Simulation summary

We ran GGA-PBEsol on orthorhombic Al6 Fe2 Mn3 Ni1 [Cmmm] and found that its formation energy referenced to the P4/mmm phases of MnFeAl₂ and MnNiAl₂ is -14.78 meV per atom, its Poisson's ratio from the Hill-averaged bulk and shear moduli is 0.227, its polycrystalline longitudinal sound velocity is 7.416 km/s, its polycrystalline shear wave velocity is 4.407 km/s and its elastic Debye temperature θ_D is 634.5 K.